Relaxed structures from a DFT study of Sc(Me-amd)Cp2 adsorbed on Al/Sc-terminated Al3Sc(111) precovered with 15.3 Al per nm²

They can include metastable forms and reference structures, such as a clean host or a free molecule. Learned potentials proposed many of the starting structures, and made any amorphous part.

A slab (Al115C14H19N2Sc29), relaxed in rev-vdW-DF2 with the first 56 atoms held:
179
Lattice="15.3199 0 0 -7.66 13.2674 0 0 0 32.5" pbc="T T F"
Sc 0 0 6
Al 7.66 0 6
Al 2.736 0.948 6
Al 10.396 0.948 6
Sc 5.471 1.895 6
Al 13.131 1.895 6
Al 0.547 2.843 6
Al 8.207 2.843 6
Al 3.283 3.791 6
Sc 10.943 3.791 6
Al -1.641 4.738 6
Al 6.019 4.738 6
Sc 1.094 5.686 6
Al 8.754 5.686 6
Al -3.83 6.634 6
Al 3.83 6.634 6
Al -1.094 7.581 6
Sc 6.566 7.581 6
Al 1.641 8.529 6
Al 9.301 8.529 6
Sc -3.283 9.477 6
Al 4.377 9.477 6
Al -0.547 10.424 6
Al 7.113 10.424 6
Al -5.471 11.372 6
Sc 2.189 11.372 6
Al -2.736 12.32 6
Al 4.924 12.32 6
Al 6.019 0.316 8.364
Al 13.678 0.316 8.364
Al 1.094 1.264 8.364
Sc 8.754 1.264 8.364
Al 3.83 2.211 8.364
Al 11.49 2.211 8.364
Sc -1.094 3.159 8.364
Al 6.566 3.159 8.364
Al 1.641 4.107 8.364
Al 9.301 4.107 8.364
Sc 4.377 5.054 8.364
Al 12.037 5.054 8.364
Al -0.547 6.002 8.364
Al 7.113 6.002 8.364
Al 2.189 6.95 8.364
Sc 9.848 6.95 8.364
Al -2.736 7.897 8.364
Al 4.924 7.897 8.364
Sc 0 8.845 8.364
Al 7.66 8.845 8.364
Al -4.924 9.793 8.364
Al 2.736 9.793 8.364
Al -2.189 10.74 8.364
Sc 5.471 10.74 8.364
Al 0.547 11.688 8.364
Al 8.207 11.688 8.364
Sc -4.377 12.636 8.364
Al 3.283 12.636 8.364
Al 4.395 0.636 10.743
Al -0.54 1.601 10.724
Sc 2.206 2.533 10.746
Al 4.93 3.485 10.74
Sc 7.662 4.421 10.742
Al 5.454 6.316 10.716
Al 8.224 7.256 10.714
Al -4.379 8.187 10.71
Sc 3.278 8.221 10.735
Al -1.641 9.14 10.718
Al 6.009 9.182 10.7
Al 1.079 10.097 10.743
Sc 8.757 10.106 10.743
Al -3.832 11.061 10.718
Al 3.809 11.068 10.745
Al 6.557 12.002 10.715
Al -5.992 12.955 10.713
Sc 12.038 0.637 10.76
Al 7.133 1.578 10.759
Al 9.855 2.526 10.761
Al 12.613 3.471 10.769
Al 0.024 4.437 10.832
Al 2.728 5.38 10.814
Al 10.411 5.351 10.759
Sc -2.176 6.305 10.777
Al 0.549 7.245 10.818
Sc -1.091 12.002 10.756
Al 1.637 12.965 10.758
Sc 6.57 7.633 12.956
Sc -3.347 9.436 13.002
Sc -7.62 13.26 12.981
Al 2.775 0.931 13.146
Sc 5.528 1.92 13.106
Al 13.197 1.868 13.142
Sc 10.968 3.743 13.143
Al 6.023 4.808 13.092
Al 9.283 8.497 13.133
Al 1.646 8.56 13.118
Al 4.374 9.514 13.135
Al -0.626 10.373 13.091
Al 7.102 10.445 13.137
Al -5.462 11.396 13.143
Sc 2.122 11.392 13.107
Al 7.635 0.011 13.195
Al 10.392 0.916 13.22
Al 0.597 2.805 13.169
Al 8.24 2.875 13.181
Al 3.361 3.805 13.179
Al 8.746 5.71 13.177
Al 11.459 6.604 13.156
Al 3.874 6.673 13.156
Al -2.756 12.294 13.176
Al 4.936 12.308 13.18
Al -1.641 4.689 13.292
Al -1.106 7.611 13.272
Sc 1.128 5.676 13.444
Al 13.799 0.272 15.438
Al 6.992 6.098 15.43
Al 1.217 1.153 15.456
Al -3.133 7.919 15.529
Al 5.038 8.118 15.453
Al 7.629 8.908 15.49
Al -5.081 9.788 15.48
Al 3.051 9.917 15.5
Al -2.401 10.618 15.481
Al 0.446 10.588 15.515
Al 8.214 11.685 15.496
Al 3.933 1.664 15.554
Al 5.175 4.053 15.583
Al 9.093 4.458 15.62
Al 11.724 5.235 15.582
Al 3.578 12.625 15.612
Al -1.74 13.197 15.611
Al 7.251 2.314 15.682
Al 12.557 2.643 15.689
Al -0.285 3.572 15.732
Al -1.02 6.208 15.708
Al 1.225 7.819 15.652
Al 10.052 2.023 15.772
Al 2.347 3.704 15.759
Al 9.616 7.093 15.818
Al 5.64 10.821 15.77
Al -4.481 12.389 15.834
Al 0.931 13.116 15.847
Al 3.378 6.161 15.859
Al -1.005 8.783 16.803
Al 1.092 5.557 17.188
H 0.788 9.008 18.464
H 4.18 9.328 18.714
H -0.622 11.312 18.703
H 2.301 12.367 18.773
C -0.226 9.096 18.864
C -0.877 10.354 19.157
H 4.312 11.047 19.16
H 3.186 7.239 19.529
C 4.108 10.044 19.55
H -0.561 7.047 19.735
C -0.843 8.098 19.706
C 2.212 12.312 19.876
C -1.887 10.108 20.096
C 2.753 9.947 20.195
H 1.393 12.985 20.168
H 4.897 9.776 20.271
N 1.912 10.976 20.342
H 3.142 12.719 20.31
C -1.867 8.718 20.43
H -2.59 10.843 20.482
C 3.03 7.561 20.577
N 2.273 8.789 20.67
H 2.478 6.756 21.083
H 4.023 7.635 21.057
H -2.548 8.224 21.119
Sc 0.406 9.713 21.225
H -0.612 12.121 23.006
H -2.057 9.859 23.232
C -0.215 11.123 23.179
C -0.974 9.933 23.296
C 1.156 10.784 23.329
H 1.993 11.474 23.277
C -0.076 8.855 23.502
C 1.242 9.384 23.531
H -0.349 7.809 23.628
H 2.157 8.814 23.664

A slab (Al115C14H19N2Sc29), relaxed in rev-vdW-DF2 with the first 56 atoms held:
179
Lattice="15.3199 0 0 -7.66 13.2674 0 0 0 32.5" pbc="T T F"
Sc 0 0 6
Al 7.66 0 6
Al 2.736 0.948 6
Al 10.396 0.948 6
Sc 5.471 1.895 6
Al 13.131 1.895 6
Al 0.547 2.843 6
Al 8.207 2.843 6
Al 3.283 3.791 6
Sc 10.943 3.791 6
Al -1.641 4.738 6
Al 6.019 4.738 6
Sc 1.094 5.686 6
Al 8.754 5.686 6
Al -3.83 6.634 6
Al 3.83 6.634 6
Al -1.094 7.581 6
Sc 6.566 7.581 6
Al 1.641 8.529 6
Al 9.301 8.529 6
Sc -3.283 9.477 6
Al 4.377 9.477 6
Al -0.547 10.424 6
Al 7.113 10.424 6
Al -5.471 11.372 6
Sc 2.189 11.372 6
Al -2.736 12.32 6
Al 4.924 12.32 6
Al 6.019 0.316 8.364
Al 13.678 0.316 8.364
Al 1.094 1.264 8.364
Sc 8.754 1.264 8.364
Al 3.83 2.211 8.364
Al 11.49 2.211 8.364
Sc -1.094 3.159 8.364
Al 6.566 3.159 8.364
Al 1.641 4.107 8.364
Al 9.301 4.107 8.364
Sc 4.377 5.054 8.364
Al 12.037 5.054 8.364
Al -0.547 6.002 8.364
Al 7.113 6.002 8.364
Al 2.189 6.95 8.364
Sc 9.848 6.95 8.364
Al -2.736 7.897 8.364
Al 4.924 7.897 8.364
Sc 0 8.845 8.364
Al 7.66 8.845 8.364
Al -4.924 9.793 8.364
Al 2.736 9.793 8.364
Al -2.189 10.74 8.364
Sc 5.471 10.74 8.364
Al 0.547 11.688 8.364
Al 8.207 11.688 8.364
Sc -4.377 12.636 8.364
Al 3.283 12.636 8.364
Al 4.399 0.631 10.73
Al -0.518 1.576 10.73
Al 7.134 1.582 10.724
Sc 2.226 2.534 10.744
Al 9.845 2.51 10.723
Al 12.619 3.444 10.719
Al 4.941 3.512 10.707
Al 10.392 5.352 10.734
Al 5.464 6.346 10.732
Al 8.206 7.267 10.747
Al -4.393 8.178 10.724
Al -1.661 9.136 10.727
Al 5.999 9.194 10.727
Al 1.055 10.094 10.718
Al -3.827 11.052 10.745
Al 3.818 11.072 10.736
Al 6.568 12.007 10.745
Al -5.98 12.952 10.727
Al 1.632 12.966 10.723
Sc 12.041 0.628 10.783
Al 0.028 4.422 10.795
Sc 7.67 4.426 10.784
Al 2.721 5.395 10.783
Sc -2.195 6.273 10.753
Al 0.538 7.242 10.787
Sc 3.256 8.243 10.755
Sc 8.755 10.11 10.774
Sc -1.095 12.005 10.78
Sc 5.53 1.971 13.016
Sc 10.982 3.704 13.023
Sc 6.536 7.682 13.045
Sc -3.348 9.401 13.038
Sc 2.089 11.395 13.023
Sc -7.561 13.256 13.039
Al 2.836 0.96 13.128
Al 13.226 1.847 13.136
Al 0.645 2.813 13.133
Al 3.367 3.863 13.13
Al 6.034 4.849 13.13
Al 11.453 6.54 13.126
Al 3.821 6.732 13.123
Al -1.158 7.532 13.089
Al 4.313 9.573 13.134
Al -0.643 10.368 13.12
Al 7.61 0.013 13.198
Al 10.409 0.907 13.195
Al 8.237 2.878 13.199
Al -1.614 4.657 13.241
Al 9.276 8.483 13.177
Al 1.567 8.561 13.216
Al 7.084 10.477 13.182
Al -5.416 11.38 13.181
Sc 1.109 5.689 13.285
Al 8.752 5.676 13.297
Al -2.72 12.315 13.283
Al 4.915 12.339 13.288
Al 1.581 1.015 15.544
Al 12.562 2.914 15.539
Al 5.357 3.781 15.513
Al -3.226 7.596 15.522
Al 4.877 8.471 15.532
Al 0.585 10.39 15.528
Al 14.209 0.728 15.584
Al 4.304 1.308 15.575
Al 7.201 1.799 15.561
Al 9.937 2.333 15.556
Al 10.929 5.086 15.583
Al 6.459 6.283 15.597
Al 7.5 9.096 15.59
Al -5.066 9.57 15.578
Al -2.12 10.069 15.593
Al 3.276 10.698 15.588
Al 8.466 11.705 15.572
Al 1.382 12.958 15.56
Al -0.044 3.318 15.701
Al 2.59 3.547 15.716
Al 3.66 5.968 15.695
Al -0.447 7.81 15.651
Al 9.116 7.028 15.813
Al 5.854 11.329 15.816
Al -4.103 12.02 15.811
Al 11.633 0.126 15.89
Al 8.256 4.348 15.92
Al 2.181 8.16 15.922
Al -1.361 12.609 15.902
Al -1.643 5.417 15.956
Al 1.042 5.722 16.817
H 0.544 8.935 18.201
H 1.594 3.289 18.43
H 4.615 5.413 18.489
H -1.497 7.177 18.454
H 3.626 3.953 18.728
H 4.508 7.804 18.733
H -0.029 3.785 18.936
N 1.324 5.389 18.888
C 1.043 3.954 19.119
C 3.836 4.954 19.121
C -0.036 8.744 19.102
C 2.624 5.835 19.161
C -1.096 7.815 19.241
N 2.668 7.1 19.5
C 3.939 7.779 19.68
H 3.75 8.817 19.986
H 1.273 3.651 20.15
H 4.266 4.862 20.134
H 4.573 7.296 20.446
C 0.17 9.365 20.36
Sc 0.758 6.967 20.619
C -1.551 7.866 20.585
H 0.916 10.128 20.578
H -2.366 7.279 21.005
C -0.778 8.836 21.27
H 2.512 4.448 21.701
H -0.156 4.299 22.119
C 1.884 5.232 22.116
C 0.484 5.151 22.345
H -0.885 9.116 22.314
H 3.35 6.869 22.523
C 2.327 6.5 22.557
C 0.07 6.363 22.945
C 1.207 7.204 23.064
H -0.943 6.608 23.252
H 1.223 8.205 23.489

A slab (Al115C14H19N2Sc29), relaxed in rev-vdW-DF2 with the first 56 atoms held:
179
Lattice="15.3199 0 0 -7.66 13.2674 0 0 0 32.5" pbc="T T F"
Sc 0 0 6
Al 7.66 0 6
Al 2.736 0.948 6
Al 10.396 0.948 6
Sc 5.471 1.895 6
Al 13.131 1.895 6
Al 0.547 2.843 6
Al 8.207 2.843 6
Al 3.283 3.791 6
Sc 10.943 3.791 6
Al -1.641 4.738 6
Al 6.019 4.738 6
Sc 1.094 5.686 6
Al 8.754 5.686 6
Al -3.83 6.634 6
Al 3.83 6.634 6
Al -1.094 7.581 6
Sc 6.566 7.581 6
Al 1.641 8.529 6
Al 9.301 8.529 6
Sc -3.283 9.477 6
Al 4.377 9.477 6
Al -0.547 10.424 6
Al 7.113 10.424 6
Al -5.471 11.372 6
Sc 2.189 11.372 6
Al -2.736 12.32 6
Al 4.924 12.32 6
Al 6.019 0.316 8.364
Al 13.678 0.316 8.364
Al 1.094 1.264 8.364
Sc 8.754 1.264 8.364
Al 3.83 2.211 8.364
Al 11.49 2.211 8.364
Sc -1.094 3.159 8.364
Al 6.566 3.159 8.364
Al 1.641 4.107 8.364
Al 9.301 4.107 8.364
Sc 4.377 5.054 8.364
Al 12.037 5.054 8.364
Al -0.547 6.002 8.364
Al 7.113 6.002 8.364
Al 2.189 6.95 8.364
Sc 9.848 6.95 8.364
Al -2.736 7.897 8.364
Al 4.924 7.897 8.364
Sc 0 8.845 8.364
Al 7.66 8.845 8.364
Al -4.924 9.793 8.364
Al 2.736 9.793 8.364
Al -2.189 10.74 8.364
Sc 5.471 10.74 8.364
Al 0.547 11.688 8.364
Al 8.207 11.688 8.364
Sc -4.377 12.636 8.364
Al 3.283 12.636 8.364
Al 4.396 0.637 10.743
Al -0.54 1.601 10.724
Sc 2.206 2.533 10.746
Al 4.93 3.486 10.74
Sc 7.662 4.422 10.742
Al 5.453 6.317 10.716
Al 8.224 7.257 10.714
Al -4.379 8.188 10.71
Sc 3.278 8.222 10.735
Al -1.64 9.14 10.719
Al 6.01 9.182 10.699
Al 1.079 10.098 10.744
Sc 8.758 10.107 10.743
Al -3.832 11.062 10.718
Al 3.809 11.069 10.745
Al 6.558 12.002 10.715
Al -5.991 12.955 10.713
Sc 12.039 0.638 10.759
Al 7.134 1.579 10.76
Al 9.855 2.527 10.76
Al 12.613 3.471 10.769
Al 0.025 4.437 10.833
Al 2.728 5.381 10.815
Al 10.411 5.352 10.759
Sc -2.175 6.305 10.778
Al 0.55 7.245 10.819
Sc -1.091 12.002 10.757
Al 1.637 12.966 10.759
Sc 6.57 7.633 12.956
Sc -3.346 9.436 13.002
Sc -7.619 13.259 12.98
Al 2.776 0.931 13.145
Sc 5.528 1.921 13.106
Al 13.197 1.868 13.139
Sc 10.969 3.744 13.143
Al 6.023 4.809 13.092
Al 9.284 8.497 13.132
Al 1.645 8.561 13.12
Al 4.376 9.516 13.134
Al -0.625 10.374 13.092
Al 7.102 10.445 13.139
Al -5.461 11.396 13.144
Sc 2.124 11.393 13.107
Al 7.637 0.012 13.199
Al 10.393 0.918 13.216
Al 0.597 2.805 13.17
Al 8.24 2.876 13.178
Al 3.361 3.806 13.179
Al 8.746 5.711 13.178
Al 11.46 6.604 13.156
Al 3.873 6.675 13.156
Al -2.755 12.295 13.179
Al 4.939 12.308 13.179
Al -1.64 4.689 13.295
Al -1.106 7.612 13.273
Sc 1.129 5.676 13.447
Al 13.803 0.272 15.436
Al 6.992 6.097 15.43
Al 5.039 8.121 15.45
Al 1.22 1.151 15.456
Al -3.127 7.919 15.528
Al 7.63 8.908 15.49
Al -5.079 9.787 15.479
Al 3.056 9.923 15.497
Al -2.399 10.615 15.484
Al 0.449 10.588 15.516
Al 8.215 11.684 15.496
Al 3.936 1.657 15.552
Al 5.183 4.044 15.583
Al 9.095 4.457 15.619
Al 11.728 5.236 15.583
Al 3.584 12.631 15.608
Al -1.737 13.193 15.614
Al 7.259 2.308 15.679
Al 12.564 2.645 15.685
Al -0.278 3.571 15.736
Al -1.013 6.208 15.708
Al 1.237 7.82 15.657
Al 10.058 2.022 15.768
Al 2.355 3.699 15.762
Al 9.618 7.093 15.814
Al 5.642 10.823 15.791
Al -4.481 12.385 15.842
Al 3.39 6.155 15.86
Al 0.936 13.114 15.853
Al -0.999 8.782 16.804
Al 1.103 5.557 17.187
H 0.789 8.948 18.502
H 3.875 9.214 18.568
H 2.641 11.538 18.566
H -0.537 11.307 18.711
C -0.231 9.076 18.877
C -0.842 10.358 19.153
H -0.671 7.041 19.73
C -0.914 8.102 19.692
C 4.033 9.211 19.663
C 2.562 11.716 19.657
H 1.869 12.559 19.798
H 4.519 8.266 19.929
H 4.714 10.044 19.888
H 2.626 6.578 20.038
H 3.557 12.046 20.01
C -1.896 10.148 20.051
C -1.938 8.759 20.385
C 2.715 9.392 20.362
N 2.069 10.564 20.378
H -2.585 10.908 20.414
C 2.547 7.048 21.038
H -2.664 8.288 21.044
N 2.051 8.405 20.977
Sc 0.329 9.668 21.278
H 3.536 6.977 21.527
H 1.849 6.438 21.629
H -1.158 12.066 22.704
C -0.576 11.199 23.01
H 1.521 11.981 23.022
C 0.831 11.158 23.19
H -2.14 9.622 23.286
C -1.093 9.913 23.317
C 1.183 9.848 23.596
C -0.006 9.077 23.673
H 2.191 9.488 23.786
H -0.07 8.027 23.953

A slab (Al115C14H19N2Sc29), relaxed in rev-vdW-DF2 with the first 56 atoms held:
179
Lattice="15.3199 0 0 -7.66 13.2674 0 0 0 32.5" pbc="T T F"
Sc 0 0 6
Al 7.66 0 6
Al 2.736 0.948 6
Al 10.396 0.948 6
Sc 5.471 1.895 6
Al 13.131 1.895 6
Al 0.547 2.843 6
Al 8.207 2.843 6
Al 3.283 3.791 6
Sc 10.943 3.791 6
Al -1.641 4.738 6
Al 6.019 4.738 6
Sc 1.094 5.686 6
Al 8.754 5.686 6
Al -3.83 6.634 6
Al 3.83 6.634 6
Al -1.094 7.581 6
Sc 6.566 7.581 6
Al 1.641 8.529 6
Al 9.301 8.529 6
Sc -3.283 9.477 6
Al 4.377 9.477 6
Al -0.547 10.424 6
Al 7.113 10.424 6
Al -5.471 11.372 6
Sc 2.189 11.372 6
Al -2.736 12.32 6
Al 4.924 12.32 6
Al 6.019 0.316 8.364
Al 13.678 0.316 8.364
Al 1.094 1.264 8.364
Sc 8.754 1.264 8.364
Al 3.83 2.211 8.364
Al 11.49 2.211 8.364
Sc -1.094 3.159 8.364
Al 6.566 3.159 8.364
Al 1.641 4.107 8.364
Al 9.301 4.107 8.364
Sc 4.377 5.054 8.364
Al 12.037 5.054 8.364
Al -0.547 6.002 8.364
Al 7.113 6.002 8.364
Al 2.189 6.95 8.364
Sc 9.848 6.95 8.364
Al -2.736 7.897 8.364
Al 4.924 7.897 8.364
Sc 0 8.845 8.364
Al 7.66 8.845 8.364
Al -4.924 9.793 8.364
Al 2.736 9.793 8.364
Al -2.189 10.74 8.364
Sc 5.471 10.74 8.364
Al 0.547 11.688 8.364
Al 8.207 11.688 8.364
Sc -4.377 12.636 8.364
Al 3.283 12.636 8.364
Al 4.405 0.631 10.732
Al -0.521 1.585 10.726
Al 7.132 1.583 10.733
Sc 2.23 2.533 10.746
Al 9.846 2.514 10.728
Al 4.936 3.515 10.728
Al 12.622 3.452 10.722
Al 10.391 5.358 10.733
Al 5.462 6.342 10.742
Al 8.204 7.266 10.748
Al -4.394 8.18 10.715
Sc 3.264 8.236 10.745
Al -1.65 9.132 10.73
Al 5.997 9.193 10.727
Al 1.058 10.089 10.721
Al -3.827 11.055 10.736
Al 3.815 11.071 10.736
Al 6.563 12.007 10.738
Al -5.982 12.951 10.716
Al 1.632 12.966 10.726
Sc 12.038 0.629 10.78
Al 0.032 4.43 10.796
Sc 7.668 4.426 10.789
Al 2.727 5.39 10.803
Sc -2.193 6.283 10.753
Al 0.542 7.239 10.801
Sc 8.751 10.109 10.761
Sc -1.095 12.004 10.783
Sc 5.533 1.956 13.04
Sc 10.979 3.72 13.026
Sc 6.537 7.688 13.049
Sc -3.341 9.403 13.015
Sc 2.081 11.394 13.028
Sc -7.571 13.261 13.018
Al 2.837 0.936 13.104
Al 13.211 1.849 13.132
Al 0.631 2.81 13.11
Al 6.026 4.849 13.145
Al 11.457 6.555 13.124
Al 3.823 6.72 13.145
Al 4.307 9.566 13.135
Al -0.636 10.359 13.124
Al 7.612 0.012 13.199
Al 10.41 0.913 13.2
Al 8.239 2.885 13.206
Al 3.353 3.835 13.21
Al -1.617 4.662 13.21
Al -1.151 7.528 13.165
Al 9.279 8.496 13.158
Al 1.564 8.556 13.176
Al 7.087 10.482 13.169
Al -5.41 11.382 13.151
Al 8.748 5.688 13.305
Al -2.732 12.288 13.324
Al 4.907 12.338 13.289
Sc 1.11 5.679 13.369
Al 14.202 0.757 15.546
Al 1.551 1.078 15.474
Al 4.254 1.307 15.529
Al 12.596 2.965 15.538
Al 5.36 3.786 15.546
Al -3.258 7.677 15.517
Al 4.881 8.482 15.549
Al -5.028 9.732 15.493
Al 8.473 11.77 15.512
Al 7.242 1.864 15.593
Al 9.976 2.365 15.562
Al 10.968 5.138 15.569
Al 6.495 6.298 15.596
Al 7.514 9.133 15.592
Al -2.242 10.233 15.577
Al 0.546 10.453 15.56
Al 3.279 10.711 15.572
Al 1.396 12.993 15.57
Al -0.017 3.386 15.674
Al 3.695 5.998 15.787
Al 9.173 7.116 15.802
Al -0.542 7.955 15.826
Al 5.865 11.347 15.82
Al 11.646 0.145 15.904
Al 8.321 4.408 15.941
Al -1.616 5.501 15.922
Al 2.143 8.178 15.861
Al -1.374 12.707 15.89
Al 2.628 3.565 15.95
Al -4.18 12.151 16.382
Al 1.053 5.752 16.573
H 2.378 0.132 18.213
C -4.672 12.583 18.605
H -0.701 1.82 18.664
H -6.145 10.882 18.706
C -5.191 11.305 19.019
H 6.577 12.704 18.97
H 4.883 0.381 19.189
H 2.578 3.177 19.217
C -3.412 12.767 19.274
H 0.179 3.197 19.375
C -0.267 2.221 19.596
C -4.247 10.711 19.871
C -3.15 11.613 20.028
C 6.781 12.695 20.06
C 0.731 1.248 20.161
H -1.101 2.364 20.301
C 2.547 2.881 20.284
H -4.323 9.721 20.315
H 6.726 11.65 20.394
N -7.236 13.231 20.381
N 1.993 1.56 20.48
H -2.254 11.425 20.615
H 5.958 13.245 20.554
H 3.582 2.893 20.653
H 1.993 3.666 20.831
Sc -5.231 12.782 21.044
H -3.572 10.848 22.942
H 9.076 10.51 22.997
C -5.717 11.457 23.092
C -4.312 11.635 23.063
H 4.606 0.213 23.223
C -4.04 13.019 23.209
C 2.379 0.429 23.347
C -6.316 12.732 23.275
H -7.382 12.935 23.327
H 2.245 1.5 23.468

A slab (Al115Sc28), relaxed in rev-vdW-DF2 with the first 56 atoms held:
143
Lattice="15.3199 0 0 -7.66 13.2674 0 0 0 32.5" pbc="T T F"
Sc 0 0 6
Al 7.66 0 6
Al 2.736 0.948 6
Al 10.396 0.948 6
Sc 5.471 1.895 6
Al 13.131 1.895 6
Al 0.547 2.843 6
Al 8.207 2.843 6
Al 3.283 3.791 6
Sc 10.943 3.791 6
Al -1.641 4.738 6
Al 6.019 4.738 6
Sc 1.094 5.686 6
Al 8.754 5.686 6
Al -3.83 6.634 6
Al 3.83 6.634 6
Al -1.094 7.581 6
Sc 6.566 7.581 6
Al 1.641 8.529 6
Al 9.301 8.529 6
Sc -3.283 9.477 6
Al 4.377 9.477 6
Al -0.547 10.424 6
Al 7.113 10.424 6
Al -5.471 11.372 6
Sc 2.189 11.372 6
Al -2.736 12.32 6
Al 4.924 12.32 6
Al 6.019 0.316 8.364
Al 13.678 0.316 8.364
Al 1.094 1.264 8.364
Sc 8.754 1.264 8.364
Al 3.83 2.211 8.364
Al 11.49 2.211 8.364
Sc -1.094 3.159 8.364
Al 6.566 3.159 8.364
Al 1.641 4.107 8.364
Al 9.301 4.107 8.364
Sc 4.377 5.054 8.364
Al 12.037 5.054 8.364
Al -0.547 6.002 8.364
Al 7.113 6.002 8.364
Al 2.189 6.95 8.364
Sc 9.848 6.95 8.364
Al -2.736 7.897 8.364
Al 4.924 7.897 8.364
Sc 0 8.845 8.364
Al 7.66 8.845 8.364
Al -4.924 9.793 8.364
Al 2.736 9.793 8.364
Al -2.189 10.74 8.364
Sc 5.471 10.74 8.364
Al 0.547 11.688 8.364
Al 8.207 11.688 8.364
Sc -4.377 12.636 8.364
Al 3.283 12.636 8.364
Al 4.396 0.634 10.742
Al -0.54 1.601 10.724
Sc 2.206 2.53 10.746
Al 4.927 3.488 10.742
Sc 7.661 4.423 10.743
Al 5.452 6.317 10.715
Al 8.224 7.257 10.715
Al -4.378 8.187 10.715
Sc 3.275 8.223 10.733
Al -1.644 9.142 10.721
Al 6.007 9.184 10.699
Sc 8.758 10.106 10.743
Al -3.83 11.062 10.724
Al 3.806 11.069 10.746
Al 6.556 12.002 10.715
Al -5.992 12.953 10.713
Sc 12.038 0.638 10.758
Al 7.131 1.577 10.758
Al 9.85 2.524 10.758
Al 12.61 3.472 10.765
Al 0.024 4.437 10.836
Al 10.409 5.35 10.755
Al 2.726 5.38 10.815
Sc -2.176 6.303 10.768
Al 0.552 7.241 10.82
Al 1.081 10.098 10.751
Sc -1.089 11.999 10.76
Al 1.636 12.965 10.76
Sc 6.567 7.635 12.954
Sc -3.343 9.438 13.014
Sc -7.622 13.259 12.979
Al 2.773 0.927 13.145
Sc 5.522 1.922 13.102
Al 13.196 1.869 13.138
Sc 10.965 3.742 13.136
Al 6.018 4.812 13.093
Al 11.465 6.606 13.147
Al 3.869 6.675 13.148
Al 9.281 8.501 13.136
Al 1.64 8.557 13.138
Al 4.369 9.516 13.136
Al -0.608 10.366 13.133
Al 7.096 10.447 13.138
Al -5.465 11.393 13.146
Sc 2.12 11.395 13.117
Al 7.633 0.017 13.189
Al 10.392 0.918 13.212
Al 0.594 2.805 13.168
Al 8.236 2.877 13.176
Al 3.354 3.804 13.184
Al 8.746 5.713 13.178
Al -2.754 12.289 13.181
Al 4.935 12.304 13.177
Al -1.644 4.696 13.298
Al -1.089 7.625 13.26
Sc 1.125 5.678 13.458
Al 13.792 0.264 15.431
Al 6.981 6.101 15.428
Al 5.029 8.118 15.446
Al 1.21 1.16 15.454
Al 3.924 1.672 15.546
Al -3.161 7.896 15.505
Al 7.616 8.914 15.487
Al -5.094 9.79 15.49
Al 3.036 9.916 15.497
Al -2.418 10.635 15.507
Al 8.202 11.687 15.495
Al 5.163 4.067 15.588
Al 9.076 4.459 15.618
Al 11.703 5.229 15.568
Al 0.41 10.602 15.631
Al 3.575 12.624 15.609
Al -1.745 13.206 15.602
Al 7.244 2.321 15.672
Al 12.563 2.643 15.681
Al -0.287 3.585 15.732
Al -1.041 6.209 15.694
Al 1.189 7.863 15.726
Al 10.054 2.032 15.758
Al 2.345 3.713 15.78
Al 3.334 6.187 15.837
Al 9.592 7.094 15.841
Al 5.627 10.818 15.818
Al 0.93 13.13 15.831
Al -4.496 12.398 15.855
Al -1.071 8.755 16.868
Al 1.065 5.571 17.196
